## Cd4Te2SeS (space group I-42m, #121)
Boltzmann equation in r2SCAN+rVV10 results
share of the lattice thermal conductivity that is tunnelling between modes at 300 K by the Boltzmann equation in r2SCAN: 2.98 %
ratio of the best direction's lattice thermal conductivity to the worst's at 300 K by the Boltzmann equation in r2SCAN: 1.19
lattice thermal conductivity in its worst direction at 300 K by the Boltzmann equation in r2SCAN: 2.93 W/(m K)
mean width of the phonons, as a share of their frequency, at 300 K by the Boltzmann equation in r2SCAN: 2.79 %
mean lattice thermal conductivity at 300 K by the Boltzmann equation in r2SCAN: 3.31 W/(m K)

## magnesium orthovanadate (space group Cmce, #64)
perturbation theory (r2SCAN) results
electronic permittivity, as AMSET was given it: 3.6

## Pd6Si (space group Cmcm, #63)
r2SCAN results
density: 10.71 g/cm³
energy above competing phases: 44 meV/atom
cohesive energy: 4.49 eV/atom
states at Fermi level: 0.45 per eV per atom

## Hf3Co2Si3 (space group Cmcm, #63)
r2SCAN results
ratio of the second-greatest to the greatest of the three principal plasma energies: 0.94
share of sunlight that a flat surface absorbs: 49 %
transmittance of daylight through a film 200 nm thick: 0.00 %
plasmonic quality −ε1/ε2 at 555 nm: 0.00
reflectance at 555 nm: 47 %
contrast of the reflectance between polarisations at 555 nm: 5 points

## CdBeTe2 (space group I-42d, #122)
r2SCAN+rVV10 results
bulk modulus: 51 GPa

## sodium lutetium sulfide (space group R-3m, #166)
HSE06 results
highest vibration at Γ, without the longitudinal shift, in HSE06: 287 cm⁻¹
scattering efficiency of the strongest Raman line above 50 cm⁻¹ in HSE06: 132.1 10⁻⁹ per cm and steradian
scattering efficiency of all the Raman lines above 50 cm⁻¹, longitudinal ones aside, in HSE06: 197.5 10⁻⁹ per cm and steradian
share of the strongest Raman line in the spectrum's area, in HSE06: 67 %
frequency of the strongest Raman line in HSE06: 219 cm⁻¹

## Ag2HgSnTeSe3 (space group Cm, #8)
r2SCAN results
shear modulus: 13 GPa
Young's modulus: 35 GPa

## Ti2Ta2C3 (space group R-3m), spin-orbit: if heavy
Ziman's formula (on r2SCAN's electron-phonon coupling, with PBEsol's spin-orbit correction) results
rise of the phonon-limited resistivity with temperature at 300 K: 0.487 % per K

## Mg2CdSe3 (space group Cc)
r2SCAN with the gap of HSE06, with independent particles results
film's extinction coefficient k at 193 nm: 1.73
film's refractive index n at 193 nm: 2.39

## α-magnesium pyrovanadate
perturbation theory (r2SCAN) results
electronic permittivity, as AMSET was given it: 3.6

## melilite-type Y2Be2GeO7
r2SCAN results
net magnetic moment: 0.0 μB per atom

## sodium bisulfide (space group P21/m, #11), (001) surface
r2SCAN results
ionization potential: 5.1 eV

## CaHgO2 (space group R-3m, #166)
r2SCAN0 results
formation energy: -1.9 eV per atom

## ZrSnTe (space group P4/nmm), (001) surface
r2SCAN results
work function: 4.7 eV

## Sr6HfO8 (space group Fm-3m, #225)
r2SCAN results
shear modulus: 59 GPa
Young's modulus: 147 GPa

## MgAl2SiN4 (space group Pmn21), (010) surface
r2SCAN results
surface energy: 2.1 J/m²

## SrPt6P2 (space group Pa-3, #205)
r2SCAN results
width of the hyperbolic range of photon energy: 0.00 eV
chroma C*: 4
lightness L*: 76
redness a*: 3
yellowness b*: 3
least plasma energy over polarisations: 1.94 eV

## AgZn3 (space group P-6m2, #187)
r2SCAN results
density: 8.42 g/cm³
energy above competing phases: 19 meV/atom
cohesive energy: 1.84 eV/atom
states at Fermi level: 0.23 per eV per atom

## calcium zinc oxysulfide (space group P63mc, #186)
r2SCAN results
volume: 17 Å³ per atom

## AgCd2AlTe4 (space group I-42m, #121)
Boltzmann equation in r2SCAN results
share of the lattice thermal conductivity that is tunnelling between modes in r2SCAN at 300 K: 3.54 %
ratio of the best direction's lattice thermal conductivity to the worst's at 300 K by the Boltzmann equation in r2SCAN: 1.02
lattice thermal conductivity in its worst direction at 300 K by the Boltzmann equation in r2SCAN: 2.30 W/(m K)
mean width of the phonons, as a share of their frequency, in r2SCAN at 300 K: 2.5 %
mean lattice thermal conductivity at 300 K by the Boltzmann equation in r2SCAN: 2.32 W/(m K)

## AcPt2In4 (space group Pnma)
PBEsol results
resistivity times mean free path: 20.0 10⁻¹⁶ Ω m²
resistivity times mean free path, along the best axis: 10.7 10⁻¹⁶ Ω m²
resistivity times mean free path, along the worst axis: 42.6 10⁻¹⁶ Ω m²
spin polarisation of the current, negative for the minority spin: 0.00 %

## CaZrO3 (space group R3c)
HSE06 results
calculated least direct gap: 6.18 eV
calculated band gap with spin-orbit coupling: 6.04 eV

## MnAl3 (space group Pm-3m, #221), (111) surface
r2SCAN results
work function: 4.2 eV

## HfAs (space group Fm-3m, #225)
r2SCAN, harmonic results
lowest optical phonon at Γ (negative if imaginary) by r2SCAN: 209 cm⁻¹
highest phonon at Γ without the LO shift by r2SCAN: 209 cm⁻¹
lowest phonon among the waves that double the cell (negative if imaginary) by r2SCAN: 40 cm⁻¹
most imaginary phonon (negative, or 0 if there is none) by r2SCAN: 0 cm⁻¹
top of the phonon spectrum by r2SCAN: 231 cm⁻¹
mean phonon frequency by r2SCAN: 141 cm⁻¹